DFT results

A neutral O vacancy (next to 2 Ru and 1 W) in NbWRu2O8 (Pmmm) (36-atom cell) was studied in HLE17, where its density of states within about 0.4 eV of the Fermi level equals 0.581 states/eV per atom. The (11-20) surface plane of potassium beryllium phosphide (K4BeP2) (No. 166) (8.3 Å film) was studied in HSE06, where its electron affinity equals 2.2 eV.